| formula | space group | functional | theoretical energy band gap [eV] |
|---|---|---|---|
| Sr₅Ga₆O₁₄ | P2₁/c, No. 14 | HSE06 hybrid DFT | 4.81 |
| Y₂SiS | I4₁/amd, No. 141 | HSE06 hybrid DFT | 0.00 |